First-principles data

[r2SCAN] YAuSn (P63mc, no. 186): root-mean-square Fermi speed ⟨v_F²⟩^(1/2) = 4.14 10⁵ m/s
[r2SCAN] η-W3Mn3C: root-mean-square Fermi speed ⟨v_F²⟩^(1/2) = 2.30 10⁵ m/s, difference in squared plasma frequency (majority spin minus minority spin) = 0.2 eV²
[r2SCAN] Nb8S (Amm2): root-mean-square Fermi speed ⟨v_F²⟩^(1/2) = 3.83 10⁵ m/s, plasma energy ratio max(ħω_p)/min(ħω_p) = 2.56
[r2SCAN] VRhGe (Pnma): root-mean-square Fermi speed ⟨v_F²⟩^(1/2) = 1.73 10⁵ m/s